monoclinic Fe2Tl2Br7 [Cm] was studied in r2SCAN+U+rVV10 shifted to the HSE06 gap, where its refractive index at long wavelengths equals 1.96, its electronic permittivity equals 3.85, its refractive index at 589 nm equals 2.08, its birefringence at long wavelengths equals 0.021, its birefringence at 589 nm equals 0.022 and its onset of direct absorption at 1 per μm equals 2.53 eV.
Within r2SCAN+rVV10, hexagonal PtSr6Sb2 [P-62m] is found to have a mean Bader basin volume (Sr) of 23.5 Å³, a mean Bader basin volume (Pt) of 58.6 Å³ and a mean Bader basin volume (Sb) of 56.7 Å³.
triclinic NaAt·2H2O [P-1] was studied in r2SCAN+rVV10, where its hole density of states mass equals 9.9 m_e, its effective density of valence states at 300 K equals 7.8e+20 per cm³ and its distance to the next valence band equals 0.08 eV.
As measured, Mn5C2 (C2/c) has a density of 7.36 g/cm³ (X-ray). monoclinic Mn5C2 [C2/c] was studied in r²SCAN, where its shear modulus equals 79.8 GPa, its Young's modulus equals 201 GPa, its Poisson ratio equals 0.26, its density equals 6.85 g/cm³, its hydrostatic bulk modulus equals 138 GPa and its universal anisotropy index equals 2.1.
Within r2SCAN+rVV10, triclinic C10H15As5Cu2FeI2 [P-1] is found to have a distance to the next valence band of 0.07 eV.
tetragonal Sn2AuNiBa [P4/nmm] was studied in r²SCAN, where its quadrupole coupling size (Ni) equals 8.14 MHz and its highest NQR line (Ni) equals 4.07 MHz.
Within r2SCAN+rVV10, C10H9NO2Se [P-1] is found to have a mean Bader basin volume (C) of 9.3 Å³, a mean Bader basin volume (H) of 6.2 Å³, a mean Bader basin volume (O) of 16.9 Å³, a mean Bader basin volume (N) of 11.4 Å³ and a mean Bader basin volume (Se) of 26.0 Å³.
orthorhombic IrNbTa6 [Cmmm] was studied in r²SCAN, where its interband ε2 (0.5 eV) equals 97, its interband ε2 (0.75 eV) equals 38, its interband ε2 (1 eV) equals 39, its interband ε2 (1.25 eV) equals 42, its interband ε2 (1.5 eV) equals 35 and its interband ε2 (2 eV) equals 24.